r2SCAN gives Sr<sub>5</sub>Ga<sub>5</sub>Bi [P-6m2] a DOS at the Fermi level (SOC included) of 0.14 per eV per atom.

r2SCAN predicts that V<sub>2</sub>Ni<sub>6</sub>Ru [C2/m] has a number of electrons in occupied 3d states per V atom of 3.9, a centre of gravity of the occupied V 3d states with respect to the Fermi energy of -2.50 eV, a number of electrons in occupied 3d states per Ni atom of 8.8, a centre of gravity of the occupied Ni 3d states with respect to the Fermi energy of -2.23 eV, a number of electrons in occupied 4d states per Ru atom of 7.4 and a centre of gravity of the occupied Ru 4d states with respect to the Fermi energy of -3.28 eV.

r2SCAN gives LaRhAuGe<sub>2</sub> [P4/nmm] a Rh–Ge nearest-neighbor distance of 2.40 Å, an Au–Ge nearest-neighbor distance of 2.69 Å and a La–Ge nearest-neighbor distance of 3.30 Å.

r2SCAN gives Ca5Zn2Sb [I4/mcm] a d(log moment)/d(log volume) of 0.29 and a modulus of hydrostatic compression of 32.8 GPa.

r2SCAN predicts that LaRh<sub>3</sub>Si<sub>7</sub> [R-3c] has a number of electrons in occupied 3p states per Si atom of 2.6 and a centre of gravity of the occupied Si 3p states with respect to the Fermi energy of -4.75 eV.

r2SCAN+rVV10 gives La<sub>2</sub>NiP [Cmcm] (remark: metallic, and in good metals electrons carry most of the heat) a Pugh's ratio B/G of 2.07, a compressional wave velocity of 4.05 km s⁻¹, a shear sound velocity of 2.19 km s⁻¹, an average sound velocity of 2.45 km s⁻¹, a θ<sub>Debye</sub> of 246 K and an amorphous limit of the lattice thermal conductivity of 0.53 W/(m K).

HSE06 gives Rb<sub>3</sub>CaMn<sub>2</sub>Cl<sub>9</sub> [P-3m1] a largest sphere-integrated Mn moment magnitude of 4.46 μ_B.

r2SCAN gives Cu2PdAl [F-43m] a lightness (L*) of 84, a redness (a*) of 7, a b* value of 14 and a chroma in the CIE L*a*b* colour space of 15.

r2SCAN predicts that Sc<sub>3</sub>RhCu [Cmcm] has a bare intraband plasma frequency ħω_p of 3.71 eV, a minimum unscreened ħω_p over polarizations of 3.27 eV, a lowest plasmon energy ħω_pl of 12.70 eV, a −ε′/ε″ (633 nm) of 0.39, a solar absorptance α<sub>s</sub> (opaque) of 42 % and a VLT (10 nm film) of 46 %.

r2SCAN gives Ta<sub>5</sub>W [C2/m] a G-modulus of 73.4 GPa, an E of 198 GPa, a Poisson's ratio σ of 0.35, a crystal density of 17.1 g/cm³, a modulus of hydrostatic compression of 216 GPa and a universal anisotropy of 0.02.

r2SCAN gives Y<sub>2</sub>ScZn<sub>2</sub> [P4/mbm] an Y-site V<sub>zz</sub> of 3.04 ×10²¹ V/m², a η<sub>Q</sub>(Y) of 0.37, a Sc-site V<sub>zz</sub> of 2.76 ×10²¹ V/m², a η<sub>Q</sub>(Sc) of 0.03, a magnitude of the Sc quadrupole coupling constant of 14.7 MHz and a highest-frequency Sc NQR line of 3.14 MHz.

r2SCAN gives RuIrSi<sub>2</sub> [Cm] an average Bader volume per Ru atom of 15.2 Å³, an average Bader volume per Ir atom of 17.9 Å³ and an average Bader volume per Si atom of 9.3 Å³.